Calculations on w-AlN ((0001)-oriented film, -2% biaxial strain) with DFT-PBEsol (remark: not checked against measurements) yield an open-circuit LA velocity along c, vL^D of 11.33 km/s.
With DFT (LDA), we obtain for columnar-ordered Y-substituted wurtzite AlN (Y on 25% of cation sites, filled columns parallel to the c axis) (Al₃₆Y₁₂N₄₈ periodic cell, no epitaxial constraint, relaxed lattice) an open-circuit LA velocity along c, vL^D of 8.75 km/s.
With DFT-r2SCAN, we obtain for ZnO (wurtzite), Ga content 4.17% of cation sites, compensating cation vacancies 2.08% of cation sites (cell and ions relaxed to zero stress, single Zn₄₅Ga₂O₄₈ SQS cell) (remark: not checked against measurements) an open-circuit LA velocity along c, vL^D of 6.30 km/s.
Calculations on ZnO (wurtzite), Al content 8.33% of cation sites, compensating cation vacancies 4.17% of cation sites (cell and ions relaxed to zero stress, single Zn₄₂Al₄O₄₈ SQS cell) with DFT-PBEsol (remark: not checked against measurements) yield an open-circuit LA velocity along c, vL^D of 6.24 km/s.
With DFT-HSE06, we obtain for wz-AlN:Mg,Si with 12.5% Mg and 12.5% Si as percentages of all cation sites (cell and ions relaxed to zero stress, single Al₃₆Mg₆Si₆N₄₈ SQS cell) an open-circuit LA velocity along c, vL^D of 10.79 km/s.
With DFT (LDA), we obtain for wurtzite AlN with Mg on 16.7% of the cation sites and Hf on 16.7% of the cation sites ((0001) film at +1% biaxial strain, one quasi-random Al32Mg8Hf8N48 cell) (remark: not checked against measurements) an open-circuit LA velocity along c, vL^D of 7.36 km/s.
With DFT-HSE06, we obtain for wurtzite AlN doped with Sc (16.7% of all cation sites), with the dopants filling adjacent c-planes in sequence (Al₄₀Sc₈N₄₈ periodic cell, no epitaxial constraint, relaxed lattice) an open-circuit LA velocity along c, vL^D of 10.16 km/s.
With DFT-HSE06, we obtain for wurtzite Al0.83Sc0.17N with O on 12.5% of the anion sites and compensating vacancies on 4.17% of the cation sites (stress-free, one quasi-random Al38Sc8N42O6 cell) an open-circuit LA velocity along c, vL^D of 9.46 km/s.
Calculations on wz-ZnO:Li,In with 25% Li and 25% In as percentages of all cation sites (cell and ions relaxed to zero stress, single Zn₂₄Li₁₂In₁₂O₄₈ SQS cell) with r2SCAN+rVV10 (remark: not checked against measurements) yield an open-circuit LA velocity along c, vL^D of 4.90 km/s.
Calculations on wz-Al₀.₇₅Sc₀.₂₅N:Ca,Si with 4.17% Ca and 4.17% Si as percentages of all cation sites (cell and ions relaxed to zero stress, single Al₃₂Sc₁₂Si₂Ca₂N₄₈ SQS cell) with DFT-PBEsol yield an open-circuit LA velocity along c, vL^D of 8.92 km/s.
With r2SCAN+rVV10, we obtain for wurtzite GaN with Mg on 8.33% of the cation sites and Ti on 8.33% of the cation sites ((0001) film at +2% biaxial strain, one quasi-random Ga40Mg4Ti4N48 cell) (remark: not checked against measurements) an open-circuit LA velocity along c, vL^D of 7.58 km/s.
Calculations on wz-AlN:Mg,V with 33.3% Mg and 16.7% V as percentages of all cation sites (cell and ions relaxed to zero stress, single Al₂₄Mg₁₆V₈N₄₈ SQS cell) with DFT (LDA) (remark: the gap is narrow, which makes responses unsure) yield an open-circuit LA velocity along c, vL^D of 8.06 km/s.
With DFT-PBEsol, we obtain for wz-AlN:Zn,Ti with 12.5% Zn and 12.5% Ti as percentages of all cation sites (cell and ions relaxed to zero stress, single Al₃₆Zn₆Ti₆N₄₈ SQS cell) an open-circuit LA velocity along c, vL^D of 9.11 km/s.
With DFT-PBEsol, we obtain for wurtzite Al0.75Sc0.25N with In on 16.7% of the cation sites (stress-free, one quasi-random Al28Sc12In8N48 cell) an open-circuit LA velocity along c, vL^D of 7.95 km/s.
With DFT-HSE06, we obtain for AlN (wurtzite), Y content 16.7% of cation sites (cell and ions relaxed to zero stress, single Al₄₀Y₈N₄₈ SQS cell) an open-circuit LA velocity along c, vL^D of 9.26 km/s.
With DFT-PBEsol, we obtain for wz-GaN:Zn,Si with 25% Zn and 25% Si as percentages of all cation sites (cell and ions relaxed to zero stress, single Ga₂₄Zn₁₂Si₁₂N₄₈ SQS cell) (remark: not checked against measurements) an open-circuit LA velocity along c, vL^D of 8.37 km/s.
With DFT-r2SCAN, we obtain for wz-Al₀.₆₇Sc₀.₃₃N:Zn,Hf with 4.17% Zn and 4.17% Hf as percentages of all cation sites (cell and ions relaxed to zero stress, single Al₂₈Sc₁₆Hf₂Zn₂N₄₈ SQS cell) an open-circuit LA velocity along c, vL^D of 8.06 km/s.
Calculations on GaN (wurtzite), Sc content 33.3% of cation sites ((0001) film, +3% epitaxial strain, one Ga₃₂Sc₁₆N₄₈ SQS supercell) with r2SCAN+rVV10 (remark: not checked against measurements) yield an open-circuit LA velocity along c, vL^D of 6.78 km/s.
With DFT-r2SCAN, we obtain for wz-AlN:Be,Si with 8.33% Be and 8.33% Si as percentages of all cation sites (cell and ions relaxed to zero stress, single Al₄₀Be₄Si₄N₄₈ SQS cell) an open-circuit LA velocity along c, vL^D of 11.06 km/s.
With r2SCAN+rVV10, we obtain for wz-AlN:Mg,Ta with 16.7% Mg and 8.33% Ta as percentages of all cation sites ((0001) film, +2% epitaxial strain, one Al₃₆Mg₈Ta₄N₄₈ SQS supercell) (remark: not checked against measurements) an open-circuit LA velocity along c, vL^D of 8.48 km/s.
With DFT-PBEsol, we obtain for wz-AlN:Zn,Zr with 8.33% Zn and 8.33% Zr as percentages of all cation sites ((0001) film, 0% epitaxial strain, one Al₄₀Zn₄Zr₄N₄₈ SQS supercell) (remark: not checked against measurements) an open-circuit LA velocity along c, vL^D of 9.32 km/s.
Calculations on Al₀.₆₇Sc₀.₃₃N (wurtzite), Ga content 33.3% of cation sites (cell and ions relaxed to zero stress, single Sc₁₆Al₁₆Ga₁₆N₄₈ SQS cell) with DFT-r2SCAN yield an open-circuit LA velocity along c, vL^D of 7.84 km/s.
With DFT-PBEsol, we obtain for wz-AlN:Ca,Zr with 12.5% Ca and 12.5% Zr as percentages of all cation sites (cell and ions relaxed to zero stress, single Al₃₆Ca₆Zr₆N₄₈ SQS cell) an open-circuit LA velocity along c, vL^D of 8.45 km/s.
Calculations on Zn₀.₆₇Mg₀.₃₃O (wurtzite), Be content 16.7% of cation sites (cell and ions relaxed to zero stress, single Zn₂₄Mg₁₆Be₈O₄₈ SQS cell) with DFT-PBEsol (remark: not checked against measurements) yield an open-circuit LA velocity along c, vL^D of 7.12 km/s.